First-principles data

Formula, Functional, Remark, Log10 of the forward rate constant in s⁻¹ (200 °C), Log10 of the forward rate constant in s⁻¹ (300 °C), Log10 of the forward rate constant in s⁻¹ (400 °C), "Log10 of the backward rate constant in s⁻¹ (300 °C, per site at unit coverages)"
bond scission of adsorbed NH2NH that gives NH2N* and H* on ruthenium (10-11), harmonic transition-state theory on optB88-vdW//rev-vdW-DF2, the same calculation in rev-vdW-DF2 missed its lab check on barriers, 2.1, 4.2, 5.8, 1.0
the reaction Mo(Cp)* → Mo* + (Cp)* on Mo(321), harmonic transition-state theory on RPBE//rev-vdW-DF2, -, 11.2, 11.6, 11.8, 5.9